DFT results

| crystal | case | functional | remark | result |
|---|---|---|---|---|
| reaction Ru(PhEt)* + O* → Ru* + cyclo[C(CH2CH3)CH(O)CHCHCHCH]* on Ru(10-15) | PhEt: ethylbenzene | rev-vdW-DF2 | this method puts whole depositions too far uphill | ΔrE for separately adsorbed species 1.69 eV |
| reaction Al(acac)(CH3)* → Al(CH3)* + acac* on Mo(321) | acac: acetylacetonate | rev-vdW-DF2 | this method puts whole depositions too far uphill | ΔrE for separately adsorbed species -0.25 eV |
| the reaction C2* → 2 C* on Mo/N-terminated β-Mo2N(001) | - | RPBE//rev-vdW-DF2 | not checked against measurements | ΔrE for separately adsorbed species -1.42 eV |
| Co(0001), with a full layer of H in fcc hollows | reaction aniline → NHPh* + H* (by N-H scission), 0.84 nm² cell | RPBE//r2SCAN+rVV10 | not checked against measurements | reaction energy before product desorption, relative to the separated reactants 2.24 eV |